1. LiHgI3 [#36]: r2SCAN shifted to the HSE06 gap + SOC refractive index n along [100] at λ = 589 nm 2.34, refractive index for 589 nm light polarised parallel to the b-axis 2.34, index of refraction for c-polarized light (589 nm) 2.55
2. C12H5Cl2N5O7 [#2]: r2SCAN+rVV10 me* (4° from [101]) 4.5 m₀, me* (14° from [110]) 13 m₀, me* (23° from [1−1−1]) 18 m₀
3. TaNb2W5 [#139]: DFT (r2SCAN) theoretical band-gap energy (incl. SOC) 0.00 eV
4. Rh2Zn5 [Pbam]: DFT (r2SCAN) real part of the dielectric function at 633 nm 2.5, ε2 at 633 nm 17
5. C14 Laves phase Mo2Ni3Si: DFT (r2SCAN) net spin moment 0.00 μB per atom
6. C44H32O2P2 [C2]: r2SCAN+rVV10 closest C–H contact distance 1.08 Å, closest C–O contact distance 1.36 Å, closest C–C contact distance 1.37 Å, closest P–O contact distance 1.66 Å
7. KCdNpCl6 [#163]: r2SCAN+rVV10 magnitude of the Np spin magnetic moment with spin-orbit coupling 3.56 Bohr magnetons, total spin magnetic moment with spin-orbit coupling 3.88 μB per formula unit
8. NaBr2F8 [#97]: DFT (r2SCAN) closest Br–F contact distance 1.88 Å, closest Na–F contact distance 2.46 Å
9. CaSnAs [P4/nmm]: r2SCAN+rVV10 average interband ε₂ between 800 and 2500 nm 6.4
10. MgIr3(SO4)6 [#146]: DFT (r2SCAN) mean Bader effective charge QB of Mg 1.80 e, mean Bader effective charge QB of Ir 1.78 e, mean Bader effective charge QB of S 4.09 e, mean Bader effective charge QB of O -1.32 e
11. Sc4ZrO [#15]: DFT (r2SCAN) theoretical energy gap 0.00 eV
12. RbHgICl2 [#59]: r2SCAN+rVV10 electron effective mass along [001] 0.49 m₀, effective mass of electrons along the crystallographic b axis 0.54 m₀, electron m* (∥ a) 0.94 m₀
13. TaVCo [#38]: DFT (r2SCAN) compression modulus 209 GPa
14. MoNi4Pd3 [I4/mmm]: DFT (r2SCAN) closest Mo–Ni contact distance 2.55 Å, closest Ni–Pd contact distance 2.55 Å
15. Cs2SrMnBr6 [#164]: r2SCAN+U+rVV10 highest Br NQR frequency 35.7 MHz
16. LiPaZrSe4 [#74]: r2SCAN+rVV10 Pa 6d projected DOS at the Fermi level (states/eV per Pa atom) 0.30, Pa 5f projected DOS at the Fermi level (states/eV per Pa atom) 1.32, Zr 4d projected DOS at the Fermi level (states/eV per Zr atom) 1.04, Se 4p projected DOS at the Fermi level (states/eV per Se atom) 0.056